Computed values

crystal, space group, system, method, remark, result
"hydroxylated anatase TiO2(001), with 4.7 terminal OH per nm²", -, "reaction O-H* + Ti(C5Me5)(OMe)3 → O-Ti(OMe)3* + C5Me5H (first ligand exchange), 1.28 nm² cell", transition-state theory on ωB97M-V//r²SCAN+rVV10, r2SCAN+rVV10 missed its lab check on barriers; a barrierless path may exist; a lower path may exist, log10(k/s⁻¹) from the adsorbed state at 100 °C -8.2; log10(k/s⁻¹) from the adsorbed state at 200 °C -3.7; log10(k/s⁻¹) from the adsorbed state at 300 °C -0.7; log10(k/s⁻¹) from the adsorbed state at 400 °C 1.3
gaseous TeOF3, -, name: trifluorooxotellurium, binary-encounter-Bethe (BEB) theory on G0W0 levels//ωB97X-D3(BJ), not checked against measurements, "k_ion (Maxwellian electrons, kBT = 2 eV) 3.7e-17 m³/s; k_ion (Maxwellian electrons, kBT = 3 eV) 5.4e-16 m³/s; k_ion (Maxwellian electrons, kBT = 5 eV) 5.5e-15 m³/s; k_ion (Maxwellian electrons, kBT = 10 eV) 4e-14 m³/s"
amorphous In-Ga oxide (In:Ga = 2:1), -, "O atom (bonded to 3 In; 2.89 Å from the defect) at an O vacancy (charge +2; the missing O was bonded to 2 In and 1 Ga; nearest metals Ga at 2.1 Å, In at 2.3 Å, In at 2.4 Å, In at 3.4 Å and In at 3.6 Å)", LAK on r²SCAN geometries, such values missed their lab check; a learned potential made the glass, electric quadrupole coupling constant C_Q of the O-17 nucleus 5.33 MHz
amorphous phase of In-Ga-Zn-O with 2:1:3 cation stoichiometry, -, "O atom (bonded to 1 In and 2 Zn at 1.89 to 2.07 Å), defect-free, quenched sample 5", DFT (r2SCAN), such values missed their lab check; a learned potential made the glass, electric quadrupole coupling constant C_Q of the O-17 nucleus 4.08 MHz; electric-field-gradient (EFG) asymmetry η 0.86
amorphous LaAlO3, -, "reaction Al-O + H2O → Al-OH + H-O of one molecule with one Al-O bond, at one 1.73 Å bond picked as typical, with the attacked Al bonded to 4 O, and the leaving O to 2 Al and 2 La at angles of 84°, 118° and 131° to the bond, at the transition state", r²SCAN+rVV10, a learned potential made the glass; other bonds change too; the attacked bond doesn't fully break, Bader charge on the attacked Al atom 2.49 e; leaving O Bader charge -1.44 e; atoms-in-molecules (AIM) net charge of the molecule's oxygen -1.41 e; net Bader charge on the transferring H 0.57 e
"hydroxylated monoclinic HfO2(-111), with 2.3 terminal OH and 2.3 bridging OH per nm²", -, "surface Hf atom (bonded to 6 O, and to Br of the adsorbate; 1.6 Å below the adsorbate-free surface's top heavy atom; one of 3 alike) beside reacted SiBr4 (split into Br3Si (on Hf and O) and Br (on Hf)), coverage 0.76 per nm²", r²SCAN+rVV10, other products may be lower, min. Hf-O bond distance 1.98 angstrom; longest Hf–O bond 2.37 angstrom; Hf–Br bond length to the adsorbate 2.86 angstrom
hexagonal zirconium diboride, "P6/mmm, No. 191", "Au_{B} center, rich limits set by the pure elements or spontaneous vacancies, ignoring other compounds", PBEsol on r²SCAN geometries, not checked against measurements; may not be converged with the cell's size, heat of solution of bulk gold at the Zr-rich limit 3.20 eV; heat of solution of bulk gold at the B-rich limit 4.82 eV
bare W(110), -, "O atom (bonded to C; one of 3 alike) of intact adsorbed W(CO)6, coverage 0.88 per nm²", RPBE ΔSCF on r²SCAN+rVV10 geometries, "its lab check passed, but had no case like this; partly dissociated, with a bond stretched by over 18%; at best metastable, as a reacted form is lower; a charge-transfer final state, so the main line may lie higher", "binding energy of the O 1s photoemission line (zero at the Fermi level, calibrated using one measured line) 532.52 eV"
hydroxylated α-cristobalite SiO2(101) surface with a single-silanol density of 4.9 OH/nm², -, "etch step (*O)3SiF + HF(g) + NH3(g) → (*O)2SiF2 + *OH + NH3(g) (HF breaking the Si-O back bond, with NH3 as the proton's relay), 1.63 nm² cell", ωB97M-V//r²SCAN+rVV10, not checked against measurements; a better way to the gas may need less, E_des(product) 0.60 eV
"clean, distorted cubic TaN(100) surface", -, "surface Ta atom (bonded to 5 N, and to S of the adsorbate; 0.5 Å below the adsorbate-free surface's top heavy atom) beside reacted SOCl2 (split into OS (on Ta) and 2 × Cl (on Ta)), coverage 0.65 per nm²", PBEsol ΔSCF on r²SCAN+rVV10 geometries, "its lab check passed, but had no case like this; the thin slab distorts; the surface is metastable, as it has a lower form; the slab is probably too thin, so it may be 0.4 eV off; other products may be lower", ΔBE(Ta 4f7/2) vs. the substrate peak -0.36 eV
amorphous In-Zn oxide (In:Zn = 2:1), -, "In atom (with a share of the trapped electrons; neighbours O at 2.12, 2.19, 2.19, 2.32 and 2.34 Å; nearest metal In at 2.87 Å; 2.07 Å from the defect) at an O vacancy holding one H (charge -1; as H on metal; the missing O was bonded to 3 In; nearest metals In at 1.8 Å, In at 2.1 Å, In at 2.7 Å, In at 3.5 Å and In at 3.6 Å)", DFT (r2SCAN), "a learned potential made the glass; it may ionize in a larger cell; metals trap two of the electrons, and in HSE06 such forms are almost never as stable as charge +1", additional s electron count in the atom's sphere compared with its defect-free value 0.09
gaseous WO(NH2)2, -, name: diamidooxotungsten, binary-encounter-Bethe (BEB) theory on G0W0 levels//ωB97X-D3(BJ), not checked against measurements, "k_ion (Maxwellian electrons, kBT = 2 eV) 1.2e-15 m³/s; k_ion (Maxwellian electrons, kBT = 3 eV) 5.7e-15 m³/s; k_ion (Maxwellian electrons, kBT = 5 eV) 2.6e-14 m³/s; k_ion (Maxwellian electrons, kBT = 10 eV) 1.1e-13 m³/s"
clean GaN(10-10) slab, -, "band of the Ga-Cl stretch of Cl bonded to Ga (one mode per cell) at the reacting site after the step MoO2Cl2 → MoO2Cl* + Cl*, 1.0 nm² cell", rev-vdW-DF2, not checked against measurements; the product may have lower forms, absolute IR intensity A per cell (E-field perpendicular to the surface) 8.6 km/mol
sphalerite (zinc sulfide), -, "I_{S} center, in the growth that favours it most, with chemical potentials relative to the elements of -1.06 eV for I and -1.97 eV for S", r²SCAN with HSE06 band edges, not converged with the cell's size; not checked against measurements, formation energy in the +1 charge state with the Fermi level at the valence band maximum -1.12 eV; formation energy in the -1 charge state with the Fermi level at the valence band maximum 5.99 eV; defect formation enthalpy with the Fermi energy at midgap 0.57 eV
layer of atomic H on the ferromagnetic Co(0001) surface, -, 14.7 H atoms/nm², r²SCAN+rVV10 on rescaled rev-vdW-DF2 geometries, the same calculation in rev-vdW-DF2 missed its lab check on pure metals, "integral adsorption energy per H atom relative to ½ H2(g), negative if exothermic -0.51 eV"
a free-standing (010) film of 7 cation layers cut from β (C2/m) Ga2O3, -, "indexed on a 12.2 × 3.0 × 5.8 Å cell, bare", one-shot HSE06 on r²SCAN+rVV10 orbitals and geometries, this method missed its lab check; the k-mesh can miss a band edge, bulk-referenced ionization potential (average of the two surfaces) 9.31 eV